{"formula": "PdCo", "sg": "R-3m, rhombohedral", "case": "(11-20) surface plane, 6.6 Å thick film", "xc": "GGA-PBEsol", "mean distance to the closest neighbouring atom [Å]": 2.471, "vertical distance between the film's topmost and bottommost nuclei [Å]": 5.349, "shortest interatomic distance [Å]": 2.326}
{"formula": "Sn3C2Ge", "sg": "P3m1, trigonal", "case": "(11-20) surface plane, 5.6 Å thick film", "xc": "GGA-PBEsol", "mean distance to the closest neighbouring atom [Å]": 2.147, "vertical distance between the film's topmost and bottommost nuclei [Å]": 5.005, "shortest interatomic distance [Å]": 1.373}